Computed values

* SrSc34O3N32 in I4/m: DFT (r2SCAN) formation energy per atom -2.26 eV/atom
* Sr2PN3 in Cmce: r2SCAN+rVV10 formation energy per atom -1.28 eV/atom
* KSnAs in P-3m1: r2SCAN+rVV10 formation energy per atom -0.48 eV/atom
* Ni35IrTe24 in Pm: DFT (r2SCAN) formation energy per atom -0.14 eV/atom